First-principles data

formula	space group	case	method	result
intermetallic Ba₂MgPd₂	#166	-	r2SCAN+rVV10	average volume per atom 35.0 Å3/atom
SrGeO₃(010) surface	#2	top layer 3 O, then 2 Sr, from the bulk band edges	r²SCAN	ionization potential 6.13 eV
NaPO₃NH₃	#173	substitutional S impurity at the N site (S_N), reservoirs: phases into which the host would decompose	r2SCAN with HSE06 band edges	defect formation energy at the valence band maximum (q = +1) -1.50 eV; defect formation energy at the valence band maximum (q = -1) 6.76 eV
ilmenite-type ZnTiO₃	#148	H in an interstitial position (Hᵢ)	DD-RSH-CAM	(+/0) thermodynamic transition level above the valence band edge 4.49 eV; (+/0) thermodynamic transition level below the conduction band edge 1.57 eV; (0/−) thermodynamic transition level above the valence band edge 5.26 eV; (0/−) thermodynamic transition level below the conduction band edge 0.81 eV
Sn₀.₈₇₉Si₀.₁₂₁Se₂	#164	statistically disordered mixed crystal	HSE06	calculated energy gap including spin-orbit interaction 1.13 eV; smallest direct gap among the calculated k-points 2.07 eV; calculated band-gap bowing 0.69 eV; optical bowing coefficient including spin–orbit interaction 0.49 eV
wolframite-type MgWO₄	-	O vacancy diffusion, ion charge: -2, path: the easiest that leads in all three directions	r2SCAN on a learned potential's paths	3D migration barrier 2.72 eV
WC-type ZrTe	-	-	r²SCAN	heat of formation -1.04 eV atom⁻¹
MgHg2Se3	Imm2	La on Hg's site	DD-RSH-CAM	(+/0) thermodynamic transition level above the valence band edge 1.33 eV; (+/0) thermodynamic transition level below the conduction band edge 0.00 eV
2H-CuInO2	P63/mmc	(10-12) surface, ending in O over CuO, from the bulk band edges	HSE06	ionization potential 5.65 eV
Fe₂TaTe₃ (iron tantalum telluride)	#11	-	r2SCAN+rVV10	area-normalized exfoliation energy 21.9 meV/Å^2; E_exfol/atom 73 meV per atom; monolayer DOS at EF 0.19 per eV per atom; monolayer band overlap 0.66 eV; work function of the layer 4.49 eV
Hf₂RhIrAs₂ (hafnium rhodium iridium arsenide)	#6	substitutional P impurity at the As site (P_As), 1b lattice site, (x, y, z) = (0.62, 0.5, 0.38), growth limit where this defect forms most easily	r2SCAN with HSE06 band edges	defect formation energy at the valence band maximum (q = 0) 0.65 eV
CrWF₆ (chromium tungsten fluoride)	#148	(11-20) face, top layer F, then F and F	r2SCAN+U	local magnetic moment of the topmost Cr atoms 3.04 μB; local magnetic moment of the topmost W atoms 0.83 μB